At the HSE06 level, the point defect Fe_Te in γ-TeO2 shows a (2−/4−) transition level above the valence band of 3.96 eV and a (2−/4−) transition level below the conduction band of 0.29 eV.
According to HSE06, the Ge_Si–F_i center in 4H-SiC has a binding energy (energy released on pairing) for (Ge_Si-F_i)⁺ formed from Ge_Si⁰ + F_i⁺ of -0.06 eV and a binding energy (energy released on pairing) for (Ge_Si-F_i)⁻ formed from Ge_Si⁰ + F_i⁻ of 0.08 eV.
According to r2SCAN, the F_O–H_i center in α-quartz GeO2 has a (2+/0) transition level above the valence band of 2.51 eV.
At the r2SCAN level, the (10-11) face of YNi3Al9 (#155) (top layer Al, then Al and Ni) shows a workfunction of 4.54 eV.
At the r2SCAN with HSE06 band edges level, the point defect C_P in ordered Mg0.5Hg0.5SiP2 (#82) (in the growth that favours it most) (remark: further charges may be stable) shows a defect formation energy ΔH_D,q (q = +1, E_F = E_V) of 2.36 eV and a defect formation energy ΔH_D,q (q = -1, E_F = E_V) of 3.33 eV.
According to r2SCAN with HSE06 band edges, Zn vacancy in clinopyroxene ZnSiO3 (C2/c) (site 4e at 0 0.77 0.25) has a (−/2−) double acceptor level above the valence band of 2.29 eV and a (−/2−) double acceptor level below the conduction band of 3.25 eV.
At the HSE06 level, a substitutionally disordered alloy of Mg0.108Ca0.892O (#225) shows a theoretical E_g of 5.47 eV.
According to r2SCAN+rVV10, the (11-20) face of ordered Mg0.5Cd0.5Se (#160) (top layer MgCdSe2, then MgCdSe2, from the bulk band edges) has a valence band maximum below the vacuum level of 6.13 eV.
At the HSE06 level, the (11-20) surface of Cu3VTe3Se (R3m) (ending in half a plane of Cu2Te2 over CuVTeSe, from the bulk band edges) shows a valence band maximum below the vacuum level of 4.65 eV.
At the HSE06 level, the Ge_Zr–Ti_Zr center in baddeleyite (ZrO2) shows a magnetic moment (q = +1) of 1 μ_B, a magnetic moment (q = 0) of 0 μ_B, a magnetic moment (q = -2) of 0 μ_B and a magnetic moment (q = -3) of 1 μ_B.
According to r2SCAN, the (001) face of URh2Ge2 (#139) (top layer a half layer of U, then Ge) has a workfunction of 2.89 eV.
At the r2SCAN level, the (101) face of Ba6ZnAl (#139) (top layer a half layer of Zn, then Ba) shows a mean of the two principal surface stresses (tension positive) of 0.4 N/m.
According to r2SCAN with HSE06 band edges, the point defect F_O in Na2PdO2 (#71) (in the growth that favours it most) has a defect formation energy ΔH_D,q (q = +1, E_F = E_V) of 0.83 eV, a defect formation energy ΔH_D,q (q = 0, E_F = E_V) of 2.27 eV and a defect formation energy ΔH_D,q (q = -1, E_F = E_V) of 4.39 eV.
According to r2SCAN with HSE06 band edges, the point defect V_O in ordered Sn0.25Ge0.75O2 (#71) (site 4j at 0.5 0 0.31, in the growth that favours it most) has a formation energy with the Fermi level at midgap of -0.34 eV.
According to r2SCAN+rVV10 with HSE06 band edges, K on Ba's site in BaGeSiS4 (P21/m) (remark: further charges may be stable) has an acceptor ionization energy (0/−) of 0.73 eV and a (0/−) acceptor level below the conduction band of 2.67 eV.
According to r2SCAN with HSE06 band edges, the point defect N_Ga in ordered Ga0.25Al0.75N (#215) has a (−/2−) double acceptor level above the valence band of 4.28 eV and a (−/2−) double acceptor level below the conduction band of 0.35 eV.